{"formula": "PuCaKBr₆", "sg": "P3̄1c", "xc": "r2SCAN+rVV10", "mean atomic volume [Å^3/atom]": 36}
{"formula": "Ir₂ZrHfCa", "sg": "I4̄m2", "xc": "DFT (r2SCAN)", "ε2^inter(3 eV)": 9.9, "ε2^inter(5 eV)": 11}